* amorphous HfO2 with 6.7 OH per nm², reaction O-H* + HfCpCl3 → O-Hf(C5H5)Cl2* + HCl (HfCpCl3 = trichloro(cyclopentadienyl)hafnium) at a full inhibitor layer of acetylacetone (enol) (bound by Hacac + OH* → C5H7O2* + H2O; 3.3 per nm²), 1.19 nm² cell, gas at 10 Pa: transition-state theory on ωB97M-V//r²SCAN+rVV10 (remark: not checked against measurements; a surface atom is drawn up, over an unknown barrier; an unconfirmed saddle; one patch of a glass that a learned potential made; with estimated vibrations) log10 of the net rate per site in s⁻¹ at 150 °C, ignoring competing reactions -23.3, log10 of the net rate per site in s⁻¹ at 250 °C, ignoring competing reactions -19.4, log10 of the net rate per site in s⁻¹ at 350 °C, ignoring competing reactions -16.7
* bare TiN(100), bis(ethylcyclopentadienyl)ruthenium adsorbed on a full inhibitor layer of pentanenitrile (bound by BuCN → C5H8N* + ½ H2; 2.8 per nm²), 1.78 nm² cell: r²SCAN+rVV10 shortest H···H distance between the molecule and an inhibitor 2.17 Å, height of the precursor Ru atom above the topmost heavy atom of the undisturbed layer 1.6 Å, Bader charge of the adsorbate 0.02 e
* dried a-SiO2 substrate with strained Si exposed at the surface and free OH at 1.4 groups/nm², (1-ethyl-1,4-cyclohexadiene)(ethylbenzene)ruthenium adsorbed, 1.45 nm² supercell: ωB97M-V//r²SCAN+rVV10 (remark: not checked against measurements; a lower, reacted state exists; one patch of a glass that a learned potential made; the slab has a lower form) adsorption energy for molecular (undissociated) adsorption, negative if favourable -1.12 eV
* clean ruthenium (0001) surface, tricarbonyl(trimethylenemethane)ruthenium adsorbed on a full inhibitor layer of phenylphosphonic acid (bound by PhPO3H2 → PC6H6O3* + ½ H2; 1.9 per nm²), less one molecule per cell,, 1.57 nm² supercell: optB88-vdW//r²SCAN+rVV10 (remark: not checked against measurements) adsorption energy for molecular (undissociated) adsorption, negative if favourable -3.21 eV